Calculated properties

Task: estimate the r²SCAN result for Rb2MgCl2I2 [I4/mmm].
Answer: formation energy -2.0 eV/atom

Task: estimate the PET-OMAD-S (machine-learned potential) result for Pt2Zn4AlSi [P-6m2].
Answer: lowest zone-center optical phonon frequency (negative if imaginary) 50.41 cm-1

Q: What does PBEsol+D3(BJ) give for Ge substituting for Te in ZnTe [F-43m] (1 in 16) (remark: doubtful: the moment doesn't fit the electron count, so bands are partly filled on this k-mesh)?
A: The total magnetization of the cell is 0.889 μ_B and the largest local spin magnetic moment μ_spin is 0.085 μ_B.

Task: estimate the WC result for PuSb [Fm-3m].
Answer: calculated band gap 0.0 eV

Task: estimate the HSE result for neutral antisite Cu on the Mg sublattice (12-fold site) in Mg2ScCu [P4mm] (32-atom supercell, referenced to the pure elements) (remark: doubtful: it includes the strain energy of another functional's geometry).
Answer: formation enthalpy 0.2 eV

Task: estimate the TM result for Mg incorporated on the Mn sublattice (site 1 of 2) in BiInMn2O6 [R3] (1/8 substitution).
Answer: calculated gap between the highest occupied and lowest unoccupied levels 0.000 eV

Q: What does GGA-PBEsol give for a neutral missing B atom in InAlB2N4 [Pmm2] (supercell size: 32 atoms) (remark: doubtful: the moment doesn't fit the electron count, so bands are partly filled on this k-mesh)?
A: The total magnetization of the cell is 2.039 μ_B and the largest local spin magnetic moment μ_spin is 0.226 μ_B.

Task: estimate the GGA-PBEsol result for Na incorporated on the Zr sublattice (12-fold site) in ordered Zr0.75Ti0.25Rh [P4/mmm] (1/12 substitution).
Answer: density of states N(E) averaged over approximately EF ± 0.4 eV 0.912 states/eV per atom

Q: What does HISS give for Pd2Au2Al [I4/mmm]?
A: The calculated band gap is 0.0 eV.

Q: What does HISS give for BaSrCo4O6 [C2/m] (remark: doubtful: the cell and its end members may not have kept one structure)?
A: The mixing energy relative to SrCo2O3 and BaCo2O3 in the Cmmm structure is 3.466 meV atom⁻¹.

Task: estimate the r²SCAN+SOC result for a neutral Ti vacancy (6-fold site) in Ti6AuAs2 [P31m] (27-atom cell).
Answer: density of states N(E) averaged over approximately EF ± 0.4 eV 0.838 states/eV per atom

Task: estimate the GGA-PBEsol result for the (11-20) surface of CaHgSn [P63mc] (9.6 Å film).
Answer: ionisation energy 3.3 eV

Task: estimate the GGA-PBEsol result for a neutral Na vacancy in NaZnSO4F [C2/c] (32-atom cell, from the pure elements).
Answer: formation enthalpy 5.1 eV

Q: What does DFT-LDA give for Sr incorporated on the K sublattice in K2ScRuO6 [Fm-3m] (1/8 substitution) (remark: doubtful)?
A: The substitution energy is -4.0 eV.

Task: estimate the GGA-PBEsol result for Ti2Co3Ga [P-3m1].
Answer: bulk elastic modulus 195 GPa

Task: estimate the r²SCAN result for Sb incorporated on the Pb sublattice in NaAuPbSe2 [P-1] (1/6 substitution).
Answer: calculated largest gap near EF 0.848 eV and calculated gap between the highest occupied and lowest unoccupied levels 0.000 eV